Calculated properties

* ZrMo2(110)/InP(110) interface: r2SCAN+rVV10 shortest nearest-neighbor distance across the interface 2.29 Å, interfacial dipole shift -0.980 eV
* Ba3TiS5(001)/InP(100) interface: r2SCAN+rVV10 shortest nearest-neighbor distance across the interface 2.54 Å
* Pm-3m PrCd(110) on F-43m ZnSe(110): r2SCAN+rVV10 shortest nearest-neighbor distance across the interface 2.86 Å, interfacial dipole shift -0.977 eV
* Ag(100)/Pb2O3(10-1) interface: r2SCAN+rVV10 shortest nearest-neighbor distance across the interface 2.23 Å, interfacial dipole shift -0.664 eV
* SrGa4(112)/CaCN2(01-12) interface: r2SCAN+rVV10 shortest nearest-neighbor distance across the interface 2.17 Å, interfacial dipole shift 1.22 eV
* Au(111)/Ag2BaGeS4(100) interface, lattice match 2: r2SCAN+rVV10 shortest nearest-neighbor distance across the interface 2.42 Å, interfacial dipole shift 0.0380 eV
* Hf(10-10)/Cu2ZnSiS4(110) interface: r2SCAN+rVV10 shortest nearest-neighbor distance across the interface 2.53 Å, interfacial dipole shift -0.335 eV
* CaMg2Bi2(10-11)/BaAu2P4(001) interface: r2SCAN+rVV10 shortest nearest-neighbor distance across the interface 2.56 Å
* LaBi(100)/GaS(0001) interface: r2SCAN+rVV10 shortest nearest-neighbor distance across the interface 3.39 Å, interfacial dipole shift -0.171 eV
* Cmcm TaB(001) on R-3m GeSb2Te4(0001): r2SCAN+rVV10 shortest nearest-neighbor distance across the interface 2.26 Å, interfacial dipole shift -0.756 eV
* Ag(100)/PbSe(100) interface: r2SCAN+rVV10 shortest nearest-neighbor distance across the interface 2.72 Å, interfacial dipole shift 0.327 eV
* TiAl(110)/tetragonal ZrO2(001) interface: r2SCAN+rVV10 shortest nearest-neighbor distance across the interface 1.89 Å, interfacial dipole shift 0.0107 eV
* Pt(111)/AlF3(0001) interface: r2SCAN+rVV10 shortest nearest-neighbor distance across the interface 2.20 Å, interfacial dipole shift -2.26 eV
* Al(111)/Ca2Nb2O7(110) interface: r2SCAN+rVV10 shortest nearest-neighbor distance across the interface 1.83 Å, interfacial dipole shift 0.688 eV
* Cu(110)/AlAs(110) interface, lattice match 2: r2SCAN+rVV10 shortest nearest-neighbor distance across the interface 2.28 Å, interfacial dipole shift -0.272 eV
* TaNi3(010)/ZrCoBi(110) interface: r2SCAN+rVV10 shortest nearest-neighbor distance across the interface 2.26 Å, interfacial dipole shift 0.973 eV
* CuMnAs(100)/Ba2Bi2O5(100) interface: r2SCAN+rVV10 shortest nearest-neighbor distance across the interface 1.91 Å, interfacial dipole shift 1.09 eV
* Au(110)/BaTe2(112) interface: r2SCAN+rVV10 shortest nearest-neighbor distance across the interface 2.72 Å, interfacial dipole shift 1.33 eV
* Au(100)/AgScO2(01-12) interface: r2SCAN+rVV10 shortest nearest-neighbor distance across the interface 2.39 Å, interfacial dipole shift 0.674 eV
* Ni3Ge(100)/CsPbF3(100) interface, lattice match 2: r2SCAN+rVV10 shortest nearest-neighbor distance across the interface 2.16 Å, interfacial dipole shift 1.48 eV
* Na(110)/TaB(010) interface: r2SCAN+rVV10 shortest nearest-neighbor distance across the interface 3.31 Å
* Im-3m Nb(110) on R-3m B6P(01-12): r2SCAN+rVV10 shortest nearest-neighbor distance across the interface 2.27 Å, interfacial dipole shift 0.260 eV
* Na(110)/ScVO4(100) interface: r2SCAN+rVV10 shortest nearest-neighbor distance across the interface 2.27 Å, interfacial dipole shift -1.94 eV
* Fm-3m Ag(111) on Pm-3m LaAlO3(110): r2SCAN+rVV10 shortest nearest-neighbor distance across the interface 2.24 Å, interfacial dipole shift 0.747 eV
* ScNi2(111)/BaGeO3(001) interface: r2SCAN+rVV10 shortest nearest-neighbor distance across the interface 2.06 Å, interfacial dipole shift 2.31 eV
* ScPd3(111)/AlF3(0001) interface, lattice match 2: r2SCAN+rVV10 shortest nearest-neighbor distance across the interface 1.94 Å, interfacial dipole shift -1.85 eV
* tetragonal YSi2(001)/RuSe2(100) interface: r2SCAN+rVV10 shortest nearest-neighbor distance across the interface 2.32 Å, interfacial dipole shift 0.189 eV
* CoSi2(110)/HgCdTe2(112) [zincblende (110)] interface: r2SCAN+rVV10 shortest nearest-neighbor distance across the interface 2.44 Å, interfacial dipole shift 0.472 eV
* P-31m Ta2N(11-2-1) on Fm-3m PbSe(110): r2SCAN+rVV10 shortest nearest-neighbor distance across the interface 2.59 Å, interfacial dipole shift 0.169 eV
* R-3m PtCoO2(0001) on C2/m In2Ge2O7(110), fit 2: r2SCAN+rVV10 shortest nearest-neighbor distance across the interface 2.01 Å, interfacial dipole shift -0.404 eV
* Fm-3m VN(100) on R-3m Sb2Te3(0001): r2SCAN+rVV10 shortest nearest-neighbor distance across the interface 3.03 Å, interfacial dipole shift -0.604 eV
* BP(111)B/WS2(0001) interface: r2SCAN+rVV10 shortest nearest-neighbor distance across the interface 3.34 Å, interfacial dipole shift 0.480 eV